Computed values

crystal; symmetry; system; method; result
CePu4O10; I4/mmm; -; r²SCAN+U; "Pu 5f orbital occupancy per atom 4.7; plutonium 5f band centre (filled states only, valence band top at zero) -1.26 eV; O 2p orbital occupancy per atom 4.7; oxygen 2p band centre (filled states only, valence band top at zero) -2.55 eV"
Ta2Ru3Ga; Cmmm; -; r²SCAN; "R at λ = 450 nm 57 %; R at λ = 550 nm 51 %; R at λ = 633 nm 50 %; R at λ = 650 nm 50 %"
CsYZn2Cl8; R-3; -; r²SCAN+rVV10; "m_e* (∥ ab) 1.4 m_e; effective mass of electrons along the crystallographic c axis 42 m_e"
Pd8Sn2Bi; Immm; recoil-free γ-ray resonance absorption by tin-119; r²SCAN; "δ_IS (Sn, rel. to CaSnO3 or SnO2) 1.55 mm/s; Sn quadrupole splitting 0.30 mm/s; Sn-site V_zz 3.15 ×10²¹ V/m²; Sn quadrupolar asymmetry parameter η_Q 0.99"
TaV4W; F-43m; -; r²SCAN; "unscreened plasma energy of the conduction electrons 3.48 eV; ħω of the lowest plasmon 12.88 eV; α_s (opaque sample) 39 %; luminous transmittance of a 10 nm thick film 10 %; ⟨ε_2^inter⟩ (800–2500 nm) 37"
DyCuS2; Pnma; -; r²SCAN; "n-type DOS effective mass 2.3 m_e; N_C (300 K) 8.6e+19 cm^-3; energy of the next conduction band above the lowest one 0.00 eV; hole effective mass 1.1 m_e; m_h* (DOS) 1.1 m_e; N_V (300 K) 3e+19 cm^-3"
TlNpTaO6; Imma; -; r²SCAN+U; "Tl 6s orbital occupancy per atom 1.9; thallium 6s band centre (filled states only, valence band top at zero) -3.16 eV; Tl 6p orbital occupancy per atom 0.3; thallium 6p band centre (filled states only, valence band top at zero) -2.59 eV; Np 6d orbital occupancy per atom 1.6; neptunium 6d band centre (filled states only, valence band top at zero) -3.37 eV"
Ba3Pd2Ag7; R-3m; -; r²SCAN; "interband part of Im ε(ω) at a photon energy of 3 eV 8.0; interband part of Im ε(ω) at a photon energy of 5 eV 4.4"